At the r2SCAN+rVV10 level, an F atom (in C5H3F6O2; bonded to C; one of 6 alike) of reacted hexafluoroacetylacetone (enol) (turned into C5H3F6O2 (with H from the slab, on Si)) on hydrogen-passivated Si(100)-2×1 surface with a single H on every dimer atom (coverage 0.85 per nm²) (remark: other products may be lower) shows a r(F-C) of 1.34 angstrom and a vertical offset Δz from the highest non-H atom of the pre-adsorption surface of 4.8 angstrom.